According to HSE06 on r²SCAN geometries, an In atom (bonded to 5 O; 3.23 Å from the defect) at an O vacancy holding one H (charge +1; as H on metal; the missing O was bonded to 4 In; nearest metals In at 2.0 Å, In at 2.3 Å, In at 2.5 Å, In at 2.9 Å and Zn at 3.4 Å) in amorphous In-Zn-O with In:Zn = 5:1 (remark: such values missed their lab check, which had only other elements; a learned potential made the glass) has a ¹¹⁵In nuclear quadrupole coupling constant (C_Q) of 187 MHz.
According to HSE06 on r²SCAN geometries, an In atom (neighbours O at 2.04, 2.09, 2.15 and 2.16 Å; H at 1.86 Å; nearest metal Ga at 3.15 Å; 1.86 Å from the defect) at interstitial H (charge -1; as H on metal; nearest metals In at 1.9 Å, In at 2.0 Å, In at 2.7 Å, In at 2.9 Å and In at 3.5 Å) in amorphous In-Ga-Zn oxide (In:Ga:Zn = 4:1:1) (remark: such values missed their lab check, which had only other elements; a learned potential made the glass; usually not the lowest form at this charge) has a ¹¹⁵In nuclear quadrupole coupling constant (C_Q) of 255 MHz and an asymmetry parameter η of the electric field gradient tensor of 0.05.
At the r²SCAN level, an In atom (bonded to 6 O; 3.73 Å from the defect) at an O vacancy (charge +2; the missing O was bonded to 3 In; nearest metals In at 2.1 Å, In at 2.3 Å, In at 2.4 Å, In at 3.0 Å and In at 3.2 Å) in In-Ga-Zn oxide (amorphous, 5:1:6 metal atomic ratio) (remark: such values missed their lab check, which had only other elements; a learned potential made the glass) shows a ¹¹⁵In nuclear quadrupole coupling constant (C_Q) of -316 MHz and an asymmetry parameter η of the electric field gradient tensor of 0.31.
At the LAK on r²SCAN geometries level, an In atom (bonded to 4 O; 3.86 Å from the defect) at interstitial H (charge -1; as a hydroxyl; nearest metals Zn at 2.6 Å, Ga at 2.7 Å, In at 2.7 Å, In at 2.7 Å and Zn at 3.1 Å) in In-Ga-Zn oxide (amorphous, 2:1:1 metal atomic ratio) (remark: such values missed their lab check, which had only other elements; a learned potential made the glass; it may ionize in a larger cell; metals trap two of the electrons, and in HSE06 such forms are almost never as stable as charge +1) shows a ¹¹⁵In nuclear quadrupole coupling constant (C_Q) of 155 MHz.